First-principles data

Compound; Space group; Case; Method; Result
stannite Cu2CdSnTe4; -; +1% uniaxial deformation along [110]; PBEsol; mean atomic volume 29.4 Å^3/atom
Ba5N2SeS; Cm; -; r2SCAN; electron effective mass 0.52 m0